First-principles data

r2SCAN gives the (112̄3) face of B6 Cr1 Li2 Mg1 P12 Re2 [P31m] (no spin) (remark: may be polar) an E_surf of 1.72 J/m2.
r2SCAN gives the (1 1 0) face of La3 Pd3 Se4 [I4̄3d] an E_surf of 0.59 J/m2.
r2SCAN gives the (1 0 1) face of Hf1 La2 N2 O2 [Pbam] an E_surf of 0.79 J/m2.
r2SCAN predicts that the (2 0 1) face of Ag5 Au5 Rb2 [Pmmm] has an E_surf of 0.66 J/m2.